When bismuth replacing hafnium in SnHfS4 (Imma, no. 74) (1 in 4) is calculated with r2SCAN meta-GGA, the substitution energy E_sub is 5.06 eV.

We ran SevenNet-l3i5 (machine-learned potential) on the Ni4Co3Fe2 (100) surface (C2/m, no. 12) (10.0 Å film) and found that its surface energy per unit area is 2.53 J m-2.

We ran rev-vdW-DF2 on a two-dimensional (2D) nanosheet of TeP2O6F2 (P-3, no. 147) (2 layers) and found that its cleavage energy is 0.16 J m-2.

We ran DFT-LDA on the body-centered tetragonal Ga (110) surface (9.9 Å film) and found that its vacuum work function is 4.57 eV. Experimentally, Ga (orthorhombic, Cmce) has a work function of 4.2 eV.

When the MnYCsBr6 (11-20) surface (P312, no. 149) (10.5 Å film) is calculated with HSE06 hybrid DFT, the largest local spin magnetic moment μ_spin is 4.662 μB.

We ran PET-OMat-S (machine-learned potential) on niobium replacing titanium (site 2 of 3) in In6Ti5 (C2/m, no. 12) (1 in 15) and found that its substitution energy E_sub is 0.64 eV.

We ran PET-OMat-S (machine-learned potential) on Au substituting for Zn (site 2 of 2) in Zn3WN4 (Pmn21) (1 in 12) and found that its substitution energy E_sub is 3.15 eV.

When a two-dimensional (2D) nanosheet of HfSe3 is calculated with r2SCAN meta-GGA, the E_vac − E_CBM is 4.78 eV.

When Mg substituting for Ag in Ag3VS3Se (R3m) (1 in 12) is calculated with GAM, the net spin magnetic moment per cell is 1.001 μB and the largest local spin magnetic moment μ_spin is 0.892 μB.

We ran HSE12s on the Zn3Mg6Sr2 (10-10) surface (P-62m, no. 189) (22.1 Å film) (remark: doubtful: it includes the strain energy of another functional's geometry) and found that its surface energy per unit area is 0.64 J m-2.

When lutetium replacing scandium (4-fold site) in AgSc5Se8 (I-4m2, no. 119) (1 in 10) is calculated with HSE06 hybrid DFT (remark: doubtful: it includes the strain energy of another functional's geometry), the substitution energy E_sub is -0.25 eV.

We ran r2SCAN+D3(BJ) on a sheet of Pt3PdS8 (R-3m) (1 layer) and found that its theoretical smallest direct gap is 1.591 eV.